First-principles data

At the LDA level, a thin film exposing the (10-10) face of Sr5Mg (approximately 12 Å in thickness, {11-20}-oriented in the parent hexagonal frame, cadmium in place of the outermost strontium) shows a work function Φ of 1.5 eV.

According to SG4, a (100) slab of Ca6ZnAl [I4/mmm] (13.2 Å thick layer) has a work function Φ of 2.9 eV.

According to PBEsol, a (101) slab of Cs2VCl4Br2 [I4/mmm] (11.9 Å thick layer) has a work function Φ of 5.2 eV.

According to r2SCAN, the (101) surface of CaTaIr [P4/nmm] (15.0 Å film) has a work function Φ of 3.7 eV.

According to optB88-vdW, the (110) surface of Ti2WRu [P4/mmm] (8.7 Å film) has a work function Φ of 4.7 eV.

According to r2SCAN, the (10-10) surface of LaPd2Ga [R-3m] (7.6 Å film) has a work function Φ of 3.2 eV.

At the mBEEF level, a (001) slab of RuGeSi [P4/nmm] (16.1 Å thick layer) shows a work function Φ of 5.0 eV.

According to vdW-DF3-opt2, the (100) surface of MgY2S3 [I4/mmm] (7.6 Å film) has a work function Φ of 3.4 eV.

At the r2SCAN+SOC level, a (10-10) slab of CaPt2 [P63/mmc] (13.9 Å thick layer) shows a work function Φ of 3.3 eV.

At the PBEsol level, a thin film exposing the (110) face of TiV2Mo (roughly 9 Å in thickness, outermost Ti sites occupied by Zr) shows a work function Φ of 4.3 eV.

At the vdW-DF2 level, a (001) slab of BaCaSb [P4/nmm] (17.6 Å thick layer) shows a work function Φ of 2.8 eV.

At the HSE06 level, the (11-20) surface of Zr3NbC2N2 [P-6m2] (7.9 Å film) shows a work function Φ of 3.6 eV.

According to PBEsol, a (11-20) slab of SrPtWO6 [P312] (10.5 Å thick layer) (remark: doubtful: a missing or small moment may come from starting with too little spin, or none) has a work function Φ of 5.8 eV.

According to HISS, a (100) slab of ZrMoSi [Pnma] (13.9 Å thick layer) has a work function Φ of 2.9 eV.

According to r2SCAN, a (010) slab of Ti2HfMoC4 [C2/m] (6.2 Å thick layer) has a work function Φ of 3.9 eV.

According to r2SCAN+SOC, a (101) slab of AgCu4Zn5 [P4/mmm] (11.2 Å thick layer) has a work function Φ of 4.4 eV.